Calculated properties

## an uncharged 180° domain wall in a CuInP2S6-type monolayer of CuInP2Se6, started between two rows of mobile ions, two walls per 4 cells
PBEsol results
remark: not checked against measurements; the wall may be at a saddle, and functionals differ widely
DW energy E_DW (negative if the striped state is preferred): -11.65 meV/Å
wall width (from the steepest gradient between rows): 7.0 Å
maximum polar displacement within a domain as a fraction of the single-domain value: 1.06

## gaseous AlMe2(OMe), name: methoxodimethylaluminium
ωB97M-V//ωB97X-D3(BJ) results
energy of the optimised cation relative to the vertically ionised molecule: -0.71 eV

## Li–Pd pair (neutral atoms, isolated), lowest-energy electronic state found
scalar-relativistic r²SCAN results
highest occupied orbital eigenvalue ε_H at 1.4 Å: -4.08 eV
highest occupied orbital eigenvalue ε_H at 1.5 Å: -4.12 eV
highest occupied orbital eigenvalue ε_H at 1.6 Å: -4.15 eV
highest occupied orbital eigenvalue ε_H at 1.8 Å: -4.13 eV

## an extra Ga atom in phosphosilicate glass with one P to eight Si, Fermi level at mid-gap
DD-PBE0 on r²SCAN geometries results
remark: not checked against measurements; the glass is a bond-switching model
equilibrium charge state: 1 e

## IGZO (InGaZnO4) (P2/m), V_{Zn} defect, ordered cation arrangement, net magnetization 0 μB (q = 0), 1 μB (q = -1), local-minimum rather than ground-state structure for q = 0
HSE06 + one-dimensional multiphonon theory results
remark: one charge is never the lowest (negative U); may be a broken-symmetry spin state; the carrier changes its orbital on the way; from an extrapolated curve; near or past the s-wave limit, so it only shows fast capture; such values missed their lab check badly, and real capture can be far faster
direct multiphonon hole capture cross-section at room temperature, charge state -1: 6.8e-13 cm²
direct multiphonon hole capture cross-section at 150 K, charge state -1: 1.5e-12 cm²
direct multiphonon hole capture cross-section at 450 K, charge state -1: 4.1e-13 cm²
hole capture coefficient C_p at room temperature by direct multiphonon capture, initial charge state -1: 5.5e-06 cm³/s
apparent activation energy E_σ for hole capture at charge -1, from the cross-section near 300 K: -0.03 eV

## β-Si3N4(0001) with 6.0 NH2 and 6.0 NH per nm², reaction N-H* + SiH2Cl2 → N-SiHCl2* + H2 (first ligand exchange), 1.50 nm² cell
transition-state theory on r²SCAN+rVV10 results
remark: this method missed its lab check on barriers; other bonds change too
log_10 k(300 °C) for barrier crossing by the adsorbed reactant (k in s⁻¹): 2.5
log_10 k(400 °C) for barrier crossing by the adsorbed reactant (k in s⁻¹): 3.9

## CH3C(CH2)CHC(CH2)CH2* + O* → CH3C(CH)CHC(CH2)CH2* + OH* on Ru(10-15)
RPBE//rev-vdW-DF2 results
activation barrier with respect to the separately adsorbed reactants: 2.36 eV

## low quartz (silica), O_{i} defect, charge -1, spin 1/2, about C1 symmetry, nucleus: O with 2 Si at 1.60 Å, 2.73 Å from the atom with the most spin
HSE06 results
a_iso(¹⁷O): -6.71 MHz
¹⁷O anisotropic HFCC A_aniso (A∥ = A_iso + 2A_aniso): -1.77 MHz
C_Q(¹⁷O): -5.66 MHz
η_Q: 0.05
integrated spin magnetization in the atom's Voronoi volume: 0.010 electrons
integrated s spin density inside the atomic PAW sphere: 0.001 electrons

## an O vacancy with added F near the interface of amorphous SiO2 on amorphous InGaZnO4 (model 2), 1.8 Å into the amorphous SiO2 from interface 2
HSE06 results
remark: one site in one model; not checked against measurements
E_bind (> 0 if bound) relative to interstitial F 5.4 Å into amorphous SiO2, E_F at VBM (a-InGaZnO4): 2.06 eV
binding energy (positive if bound) relative to interstitial F 5.4 Å into the amorphous SiO2, Fermi level at mid-gap of amorphous InGaZnO4: 3.38 eV
F binding energy relative to interstitial F 5.4 Å into a-SiO2, positive if bound, E_F at the CBM of a-InGaZnO4: 4.08 eV

## amorphous Al2O3 between TiN(001) electrodes with 5.2 more O per nm², N atom (bonded to 6 Ti at 2.07 to 2.42 Å; 2.2 Å into the electrode from the electrode's outer plane) in a stack
r²SCAN ΔSCF results
remark: atoms' shifts narrowly missed their lab check; one small model of the interface; the stack has a lower, rebuilt form
N 1s core-level binding energy referenced to E_F and calibrated against one experimental peak: 396.91 eV
ΔBE (N 1s, vs. electrode-interior mean): -0.38 eV

## otherwise hydrogen-covered AlN(0001) surface, reaction H2(g) + Cl* → H* + HCl(g) (exchange with a surface group; the molecule's H atom bonds to the surface group's Cl atom, and the rest of the molecule stays on the surface) at a surface Al atom, 3/4 ML H, with an H-terminated Al neighbour, 1.00 nm² supercell
HSE06-D3(BJ)//r²SCAN+rVV10 results
remark: not checked against measurements
ΔE_rxn from the separated reactants to the separated products: 1.60 eV

## Ir(EtCp)(cod) adsorbed on Ir(111) precovered with 5.6 NH per nm², 1.61 nm² cell, cod: 1,5-cyclooctadiene
rev-vdW-DF2 results
remark: this method missed its lab check on clean surfaces; the layer has a lower arrangement that the search missed; the search may have missed a lower arrangement of the layer; it binds differently on the clean surface
ΔΔE_ads vs. clean surface (positive = weaker binding): 0.21 eV